Computed values

A substitutional N impurity at the C site (N_C) (site 2 of 7) in TiHf5NbC7 (Cm, No. 8) (1 out of 21) was studied in OFR2 (remark: doubtful: it includes the strain energy of another functional's geometry), where its ΔE_sub equals -2.1 eV. Within PBEsol, Pt3ZnSb2 (Cmcm, No. 63) is found to have a bulk modulus K of 138 GPa. Within r2SCAN+D4, a 2D slab of CaPS3 (R-3, No. 148) (1L) is found to have an electron affinity χ of 3.9 eV. Within HSE06, a neutral Sn vacancy (V_Sn) in Y5Ni2Sn (Fmmm, No. 69) (32-atom simulation cell) is found to have an electronic DOS in a window of about ±0.4 eV centered on the Fermi energy of 0.794 states/eV per atom.